When TiSi2O6 (C2) is calculated with vdW-DF-C09, the atomic volume is 12.9 Å^3/atom. When Ti6ZrN7 (R-3m) (10 GPa) is calculated with PET-OMAD-S (machine-learned potential), the atomic volume is 9.3 Å^3/atom.